{"compound": "CdGeP2", "space_group": "R3m, #160", "system": "under 12 GPa", "method": "PBEsol", "N(E) within ~0.2 eV of EF [states/eV per atom]": 0.281, "Fermi-surface average of vF [10⁵ m/s]": 4.230}
{"compound": "PbSrZr2O6", "space_group": "Pmm2", "method": "PBE", "Hill shear modulus [GPa]": 51.64, "modulus of elasticity (Hill average) [GPa]": 135.2, "polycrystalline Poisson's ratio ν (Hill average)": 0.309, "longitudinal wave speed cL in a polycrystal [km s⁻¹]": 5.394, "transverse elastic wave velocity in the polycrystal [km s⁻¹]": 2.835}
{"compound": "Al2YLaO6", "space_group": "P4/mmm, #123", "system": "under 2.5 GPa", "method": "PBE", "cell length a [Å]": 3.755, "lattice constant c [Å]": 7.506, "volumetric mass density [g/cm³]": 5.928, "mean nearest-neighbour distance [Å]": 2.021, "distance from lanthanum to the closest atom in its first coordination shell [Å]": 2.655, "longest La bond length in the first coordination shell [Å]": 2.694}
{"compound": "face-centered cubic Al", "system": "+2% (001) biaxial strain, out-of-plane dimension fixed", "method": "PBEsol", "mean nearest-neighbour distance [Å]": 2.867, "distance from aluminum to the closest atom in its first coordination shell [Å]": 2.867, "longest Al bond length in the first coordination shell [Å]": 2.896}